When the removal of one surface atom as Ta(g) on initially clean Ta(110) after adsorption of 9.8 Cl atoms per nm² (0.92 nm² supercell) is calculated with RPBE//r2SCAN+rVV10 (remark: not checked against measurements; an upper bound), the minimum removal energy over the sites sampled, any ligands coming from the surface is 7.89 eV.
We ran r2SCAN+rVV10 on the removal of one surface atom as InBr3(g) on initially unpassivated InP(110) with bromine adsorbed to an areal density of 10.9 atoms/nm² (1.47 nm² supercell) (remark: not checked against measurements; a rebuilt layer, which a real surface needn't reach; an upper bound) and found that its minimum removal energy over the sites sampled, any ligands coming from the surface is 2.30 eV.
We ran r2SCAN+rVV10 on the removal of one surface atom as GeO(g) on Ge(111), with one H on each top Ge atom, after adsorbing 2.4 O per nm² (1.25 nm² cell) (remark: not checked against measurements; an upper bound) and found that its minimum removal energy over the sites sampled, any ligands coming from the surface is 4.30 eV.
We ran r2SCAN+rVV10 on the removal of one surface atom as AsH3(g) on initially unpassivated GaAs(110) with hydrogen adsorbed to an areal density of 11.8 atoms/nm² (1.35 nm² supercell) (remark: not checked against measurements; a rebuilt layer, which a real surface needn't reach; an upper bound) and found that its minimum removal energy over the sites sampled, any ligands coming from the surface is 1.65 eV.
When the removal of one surface atom as CO2(g) on diamond(100)-(2×1), with one H on each dimer atom, after adsorbing 15.8 O per nm² (1.01 nm² cell) is calculated with r2SCAN+rVV10 (remark: not checked against measurements; an upper bound), the minimum removal energy over the sites sampled, any ligands coming from the surface is 2.85 eV.
We ran rev-vdW-DF2//r2SCAN+rVV10 on the removal of one surface atom as SiF4(g) on F/NH-terminated β-Si3N4(0001) (6.0 F/nm², 6.0 NH/nm²) after adsorption of 4.0 HF/nm² (1.50 nm² supercell) (remark: not checked against measurements; a rebuilt layer, which a real surface needn't reach; an upper bound) and found that its minimum removal energy over the sites sampled, any ligands coming from the surface is 3.24 eV.
We ran rev-vdW-DF2//r2SCAN+rVV10 on the removal of one surface atom as ZrF4(g) on (001) surface of hydroxylated monoclinic ZrO2, 7.5 bridging OH groups per nm², following adsorption of 7.5 HF per nm² (1.07 nm² supercell) (remark: not checked against measurements; a rebuilt layer, which a real surface needn't reach; an upper bound) and found that its minimum removal energy over the sites sampled, any ligands coming from the surface is 4.71 eV.
We ran r2SCAN+rVV10 on the removal of one surface atom as IrH(g) on initially bare Ir(111), after adsorbing 11.8 H per nm² (0.76 nm² cell) (remark: not checked against measurements; an upper bound) and found that its minimum removal energy over the sites sampled, any ligands coming from the surface is 8.22 eV.
When the removal of one surface atom as GeH(g) on (100) surface of Si0.5Ge0.5, reconstructed p(2×2) with buckled dimers and initially bare, after adsorbing 3.3 H per square nanometre (1.23 nm² supercell) is calculated with rev-vdW-DF2//r2SCAN+rVV10 (remark: not checked against measurements; an upper bound; one random arrangement of the alloy), the minimum removal energy over the sites sampled, any ligands coming from the surface is 5.37 eV.
When the removal of one surface atom as InF3(g) on initially bare amorphous InGaZnO4, after replacing 3.4 O per nm² by 2 F each (1.16 nm² cell) is calculated with rev-vdW-DF2//r2SCAN+rVV10 (remark: not checked against measurements; a rebuilt layer, which a real surface needn't reach; an upper bound; one patch of a glass that a learned potential made), the minimum removal energy over the sites sampled, any ligands coming from the surface is 4.31 eV.
We ran r2SCAN+rVV10 on the removal of one surface atom as AlF3(g) on rearranged form of fluorinated α-Al2O3(1-102), with terminal F and bridging F, after adsorbing 3.3 HF per nm² (1.22 nm² supercell) (remark: not checked against measurements; a rebuilt layer, which a real surface needn't reach; an upper bound) and found that its minimum removal energy over the sites sampled, any ligands coming from the surface is 2.91 eV.
When the removal of one surface atom as SrBr2(g) on reconstructed SrO-terminated tetragonal SrTiO3(001) after hydroxylation, with bridging OH on two Sr and lattice OH, in which 3.3 OH per nm² have been replaced by Br (1.21 nm² supercell) is calculated with HSE06//r2SCAN+rVV10 (remark: not checked against measurements; an upper bound), the minimum removal energy over the sites sampled, any ligands coming from the surface is 3.37 eV.
When the removal of one surface atom as H2O(g) on initially clean anatase TiO2(001) after adsorption of 3.1 HF/nm² (1.28 nm² supercell) is calculated with rev-vdW-DF2//r2SCAN+rVV10 (remark: not checked against measurements; a rebuilt layer, which a real surface needn't reach; an upper bound; the starting surface has a lower form), the minimum removal energy over the sites sampled, any ligands coming from the surface is 0.84 eV.
We ran RPBE//r2SCAN+rVV10 on the removal of one surface atom as TaO2(g) on initially clean cubic TaN(100) with 2.6 nm⁻² of N replaced, each by 2 O (0.77 nm² supercell) (remark: not checked against measurements; a rebuilt layer, which a real surface needn't reach; an upper bound; r2SCAN+rVV10's magnetism here may be an artefact; the starting surface has a lower form) and found that its minimum removal energy over the sites sampled, any ligands coming from the surface is 6.89 eV.
When the removal of one surface atom as H2O(g) on rutile SnO2(110), initially clean, with 3.1 adsorbed H per nm² (1.29 nm² supercell) is calculated with r2SCAN+rVV10 (remark: not checked against measurements; a rebuilt layer, which a real surface needn't reach; an upper bound; electrons probably enter the slab's conduction band, so it's sensitive to the cell and method; sensitive to the slab's thickness), the minimum removal energy over the sites sampled, any ligands coming from the surface is 2.63 eV.
When the removal of one surface atom as SiCl(g) on Si(111) with each top Si singly capped by OH, 0.9 OH per nm² of which are replaced by Cl (1.15 nm² supercell) is calculated with rev-vdW-DF2//r2SCAN+rVV10 (remark: not checked against measurements; an upper bound), the minimum removal energy over the sites sampled, any ligands coming from the surface is 5.70 eV.